r²SCAN predicts that a dilute Ca solute in epsilon1-Cu3Ge in Pmmn has an E_sol(Ca_Ge) of 0.91 eV, a Ge-site substitutional solution enthalpy of Ca at solute saturation of 3.02 eV, a Ca_Ge defect relaxation volume ΔV_rel of 11.7 Å³ and a Ca–vacancy binding energy for Ca on the Ge site of 0.71 eV.